DFT results

initially clean Al(111) after adsorption of 10.9 H atoms per nm², 0.83 nm² cell by r2SCAN+rVV10 (remark: a rebuilt layer, which a real surface needn't reach; from a provisional projection) => mean ICOHP of the intact back bonds to Al before the modification (lifted surface Al bonded to 4 H of the added atoms) -2.21 eV, mean ICOHP of the intact back bonds to Al after the modification (lifted surface Al bonded to 4 H of the added atoms) -0.74 eV